Simulation summary

InGa5S8 [Cc] (temperature: 300) was studied in r2SCAN+rVV10, where its κ_ph ∥ c (300 K, BTE, r2SCAN) equals 0.72 W/m·K. Experiment gives As2GeZn (I-42d) a thermal conductivity of 0.11 W/(cm K) (300 K). chalcopyrite As2GeZn (temperature: 300) was studied in r2SCAN+rVV10, where its κ_ph ∥ c (300 K, BTE, r2SCAN) equals 21.14 W/m·K and its increase in lattice thermal conductivity on isotopic purification at 300 K (dispersion-corrected r2SCAN) equals 2.9 %. VIrGe [F-43m] (temperature: 300) was studied in r2SCAN, where its κ_ph ∥ c (300 K, BTE, r2SCAN) equals 34.20 W/m·K. BaFe6Pt2Sb24Yb [R-3] (temperature: 300) was studied in r2SCAN, where its κ_ph ∥ c (300 K, BTE, r2SCAN) equals 1.46 W/m·K. Within r2SCAN, IrPtP3S [P21] (temperature: 300) is found to have a κ_ph ∥ c (300 K, BTE, r2SCAN) of 47.10 W/m·K. Within r2SCAN, Ag2CuTaTe4 [P-42m] (temperature: 300) is found to have a κ_ph ∥ c (300 K, BTE, r2SCAN) of 3.20 W/m·K. Within r2SCAN, Mg3N2 [P63/mmc] (temperature: 300) is found to have a κ_ph ∥ c (300 K, BTE, r2SCAN) of 15.01 W/m·K. Within r2SCAN, BiCs4O6Pb2Tl [P21] (temperature: 300) is found to have a κ_ph ∥ c (300 K, BTE, r2SCAN) of 0.53 W/m·K. Within r2SCAN, B2K3O12Ta3 [P-62m] (temperature: 300, grain: 20) is found to have a κ_ph ∥ c (300 K, BTE, r2SCAN) of 4.62 W/m·K. Within r2SCAN, trirutile-type Bi2MgO6 (temperature: 300, grain: 50) is found to have a κ_ph ∥ c (300 K, BTE, r2SCAN) of 13.62 W/m·K and a fraction of bulk lattice thermal conductivity retained at a grain size of 50 nm at 300 K (r2SCAN) of 43 %. ordered Mg0.5Zn0.5S [P-4m2] (temperature: 300) was studied in r2SCAN, where its κ_ph ∥ c (300 K, BTE, r2SCAN) equals 15.01 W/m·K. Within r2SCAN, BeS4Zn3 [P-43m] (temperature: 300) is found to have a κ_ph ∥ c (300 K, BTE, r2SCAN) of 18.01 W/m·K and an increase in κ_L from natural abundance to isotopically pure at 300 K in r2SCAN of 7.6 %. Pt8Ir2Te3Se17 [Pm] (temperature: 300) was studied in r2SCAN, where its κ_ph ∥ c (300 K, BTE, r2SCAN) equals 3.18 W/m·K. H3O3ScY2 [Imm2] (temperature: 300) was studied in r2SCAN, where its κ_ph ∥ c (300 K, BTE, r2SCAN) equals 12.83 W/m·K. half-Heusler IrSnTa (temperature: 300) was studied in r2SCAN, where its κ_ph ∥ c (300 K, BTE, r2SCAN) equals 21.47 W/m·K. Within r2SCAN, BeCa2N2 [I4/mmm] (temperature: 300) is found to have a κ_ph ∥ c (300 K, BTE, r2SCAN) of 12.33 W/m·K.